## OsV$_6$Ge (Pm$\bar{3}$, No. 200)
DFT-PBE results
density of states within about 0.2 eV of the Fermi level: 0.874 states/eV per atom

## WTaSSe$_3$ (P3m1, No. 156), under uniaxial strain of -4.5% in the [11$\bar{2}$0] direction
PBE+D3(BJ) results
density of states within about 0.2 eV of the Fermi level: 0.493 states/eV per atom
energy relative to the unstrained cell: 24.14 meV/atom
uniaxial stress, positive in tension: -8.198 GPa

## Sn$_2$NiCu$_3$Ag$_2$ (Pm, No. 6), under uniaxial strain of +3% in the [001] direction
DFT-r2SCAN results
density of states within about 0.2 eV of the Fermi level: 0.340 states/eV per atom

## CaF2-type NiSi$_2$, at 8 gigapascals
WC results
density of states within about 0.2 eV of the Fermi level: 0.293 states/eV per atom
mean Fermi velocity: 6.494 10⁵ m/s

## TaScS$_2$ (P$\bar{3}$m1, No. 164), +3% (11$\bar{2}$0) biaxial strain
DFT-PBE results
remark: doubtful
density of states within about 0.2 eV of the Fermi level: 0.255 states/eV per atom
mean Fermi velocity: 3.067 10⁵ m/s

## SnSc$_2$La$_2$Si (I4mm, No. 107)
DFT-PBE results
density of states within about 0.2 eV of the Fermi level: 1.351 states/eV per atom

## SbGaSe$_2$Te (Cm, No. 8), under uniaxial strain of +3.6% in the [001] direction
PBE+D3(BJ) results
density of states within about 0.2 eV of the Fermi level: 0.174 states/eV per atom
energy relative to the unstrained cell: 5.271 meV/atom
uniaxial stress, positive in tension: 1.796 GPa

## AlAgPtRu$_2$ (I4mm, No. 107)
DFT-r2SCAN results
density of states within about 0.2 eV of the Fermi level: 1.056 states/eV per atom

## SiGe (P63/mmc)
GFN1-xTB (tight binding) results
density of states within about 0.2 eV of the Fermi level: 0.469 states/eV per atom
mean Fermi velocity: 6.433 10⁵ m/s
energy relative to the I-4m2 structure: -53.01 meV/atom

## In$_3$NiPd (P3m1, No. 156), under uniaxial strain of -0.75% in the [11$\bar{2}$0] direction
DFT-PBE results
density of states within about 0.2 eV of the Fermi level: 0.327 states/eV per atom
energy relative to the unstrained cell: 0.319 meV/atom
uniaxial stress, positive in tension: -0.719 GPa

## RhO$_2$ (P4$_2$/mnm, No. 136)
DFT (LDA) results
density of states within about 0.2 eV of the Fermi level: 0.590 states/eV per atom

## MnFe2CoGe2 (P3m1)
DFT-PBEsol results
density of states within about 0.2 eV of the Fermi level: 0.627 states/eV per atom
spin polarisation near the Fermi level: 70.27 %
largest spin moment on one atom: 2.764 μB